First-principles data

- amorphous ternary oxide containing indium and gallium in a mole ratio of 3 to 1, In atom (bonded to 5 O; 3.93 Å from the defect) at an O vacancy holding one H (charge -1; as H on metal; the missing O was bonded to 3 In and 1 Ga; nearest metals Ga at 1.7 Å, In at 1.9 Å, In at 2.4 Å, In at 2.5 Å and In at 3.6 Å): DFT (r2SCAN) (remark: such values missed their lab check, which had only other elements; a learned potential made the glass; it may ionize in a larger cell; metals trap two of the electrons, and in HSE06 such forms are almost never as stable as charge +1) ¹¹⁵In C_Q 335 MHz, asymmetry η$_{Q}$ of the quadrupole coupling tensor 0.56
- amorphous In-Ga-Zn oxide (In:Ga:Zn = 3:2:1), In atom (bonded to 5 O at 2.07 to 2.15 Å), defect-free, quenched sample 3: r2SCAN with semicore states (remark: such values missed their lab check, which had only other elements; a learned potential made the glass) ¹¹⁵In C_Q 217 MHz
- amorphous In-Zn oxide (In:Zn = 1:1), In atom (bonded to 6 O; 2.73 Å from the defect) at an O vacancy with one H 2.2 Å away (charge -1; as H on metal; the missing O was bonded to 2 In and 1 Zn; the metals nearest to the vacant site are In at 1.6 Å, In at 1.8 Å, Zn at 2.3 Å, In at 3.2 Å and In at 3.3 Å): DFT (r2SCAN) (remark: such values missed their lab check, which had only other elements; a learned potential made the glass; the structure isn't a minimum in HSE06; it may ionize in a larger cell; metals trap two of the electrons, and in HSE06 such forms are almost never as stable as charge +1) ¹¹⁵In C_Q 101 MHz, asymmetry η$_{Q}$ of the quadrupole coupling tensor 0.71
- amorphous ternary oxide containing indium and zinc in a mole ratio of 2 to 1, In atom (bonded to 5 O and 1 H; to 6 O without the defect; 1.95 Å from the defect) at an O vacancy holding one H (charge +1; as H on metal; the missing O was bonded to 3 In; nearest metals In at 2.1 Å, In at 2.2 Å, In at 2.5 Å, Zn at 3.1 Å and Zn at 3.1 Å): LAK on r2SCAN geometries (remark: such values missed their lab check, which had only other elements; a learned potential made the glass) ¹¹⁵In C_Q -248 MHz
- amorphous ternary oxide containing indium and zinc in a mole ratio of 1 to 2, In atom (bonded to 5 O at 2.07 to 2.31 Å), defect-free, melt-quenched sample 6: LAK on r2SCAN geometries (remark: such values missed their lab check, which had only other elements; a learned potential made the glass; the sign means little, as η is near 1) ¹¹⁵In C_Q -188 MHz
- In-Ga-Zn oxide (amorphous, 3:1:1 metal atomic ratio), In atom (bonded to 5 O; 3.26 Å from the defect) at an O vacancy with one H 2.7 Å away (charge -1; as H on metal; the missing O was bonded to 2 In and 1 Ga; the metals nearest to the vacant site are In at 1.5 Å, Ga at 1.7 Å, In at 2.9 Å, Zn at 3.2 Å and In at 3.3 Å): LAK on r2SCAN geometries (remark: such values missed their lab check, which had only other elements; a learned potential made the glass; metals trap two of the electrons, and in HSE06 such forms are almost never as stable as charge +1; includes a lasting rearrangement of the glass) ¹¹⁵In C_Q -211 MHz
- amorphous In-Ga-Zn oxide (In:Ga:Zn = 1:1:2), In atom (bonded to 6 O at 2.12 to 2.39 Å), defect-free, quenched sample 8: LAK on r2SCAN geometries (remark: such values missed their lab check, which had only other elements; a learned potential made the glass) ¹¹⁵In C_Q 174 MHz
- In-Ga-Zn oxide (amorphous, 2:3:1 metal atomic ratio), In atom (bonded to 6 O; 2.78 Å from the defect) at interstitial H (charge +1; as a hydroxyl; nearest metals Ga at 2.5 Å, In at 2.6 Å, In at 2.6 Å, In at 2.8 Å and Zn at 3.2 Å): DFT (r2SCAN) (remark: such values missed their lab check, which had only other elements; a learned potential made the glass; includes a lasting rearrangement of the glass; the sign means little, as η is near 1) ¹¹⁵In C_Q -210 MHz, asymmetry η$_{Q}$ of the quadrupole coupling tensor 0.94
- In-Ga-Zn oxide (amorphous, 4:1:1 metal atomic ratio), In atom (bonded to 5 O at 2.06 to 2.28 Å), defect-free, melt-quenched sample 7: r2SCAN with semicore states (remark: such values missed their lab check, which had only other elements; a learned potential made the glass) ¹¹⁵In C_Q -81 MHz
- amorphous InGaZnO$_{4}$ cooled from the melt at 3 K/ps, In atom (bonded to 4 O and 1 H; to 4 O without the defect; 1.85 Å from the defect) at an O vacancy with one H 2.4 Å away (charge -1; as H on metal; the missing O was bonded to 2 Ga and 1 Zn; the metals nearest to the vacant site are Zn at 1.4 Å, Ga at 1.4 Å, Ga at 2.0 Å, Zn at 3.4 Å and Zn at 3.7 Å): HSE06 on r2SCAN geometries (remark: such values missed their lab check, which had only other elements; a learned potential made the glass; it may ionize in a larger cell; metals trap two of the electrons, and in HSE06 such forms are almost never as stable as charge +1) ¹¹⁵In C_Q 321 MHz
- amorphous In-Ga-Zn oxide (In:Ga:Zn = 5:1:6), In atom (bonded to 4 O; to 5 O without the defect; 2.48 Å from the defect) at an O vacancy (charge +2; the missing O was bonded to 3 In and 1 Ga; nearest metals In at 2.4 Å, In at 2.5 Å, Ga at 2.6 Å, In at 2.8 Å and Zn at 3.4 Å): HSE06 on r2SCAN geometries (remark: such values missed their lab check, which had only other elements; a learned potential made the glass) ¹¹⁵In C_Q -230 MHz
- amorphous In-Ga-Zn oxide (In:Ga:Zn = 1:4:1), In atom (bonded to 5 O; 3.76 Å from the defect) at interstitial H (charge -1; as H on metal; nearest metals Ga at 1.7 Å, Ga at 1.8 Å, Ga at 2.7 Å, Ga at 2.9 Å and Zn at 3.2 Å): LAK on r2SCAN geometries (remark: such values missed their lab check, which had only other elements; a learned potential made the glass; usually not the lowest form at this charge) ¹¹⁵In C_Q -287 MHz
- amorphous In-Ga-Zn oxide (In:Ga:Zn = 1:2:1), In atom (bonded to 6 O at 2.03 to 2.46 Å), defect-free, quenched sample 7: LAK on r2SCAN geometries (remark: such values missed their lab check, which had only other elements; a learned potential made the glass) ¹¹⁵In C_Q -245 MHz
- amorphous ternary oxide containing indium and zinc in a mole ratio of 5 to 1, In atom (bonded to 6 O; 3.84 Å from the defect) at an O vacancy (charge +2; the missing O was bonded to 2 In and 2 Zn; nearest metals Zn at 2.3 Å, In at 2.4 Å, In at 2.4 Å, Zn at 2.7 Å and In at 3.8 Å): DFT (r2SCAN) (remark: such values missed their lab check, which had only other elements; a learned potential made the glass) ¹¹⁵In C_Q 180 MHz, asymmetry η$_{Q}$ of the quadrupole coupling tensor 0.60
- non-crystalline In$_{2}$O$_{3}$, In atom (bonded to 5 O; to 4 O without the defect; 2.54 Å from the defect) at interstitial H (charge -1; as a hydroxyl; nearest metals In at 2.5 Å, In at 2.6 Å, In at 2.8 Å, In at 2.9 Å and In at 3.0 Å): HSE06 on r2SCAN geometries (remark: such values missed their lab check, which had only other elements; a learned potential made the glass; it may ionize in a larger cell; metals trap two of the electrons, and in HSE06 such forms are almost never as stable as charge +1; includes a lasting rearrangement of the glass) ¹¹⁵In C_Q -267 MHz
- amorphous ternary oxide containing indium and gallium in a mole ratio of 1 to 5, In atom (bonded to 6 O at 2.04 to 2.46 Å), defect-free, melt-quenched sample 4: LAK on r2SCAN geometries (remark: such values missed their lab check, which had only other elements; a learned potential made the glass) ¹¹⁵In C_Q -274 MHz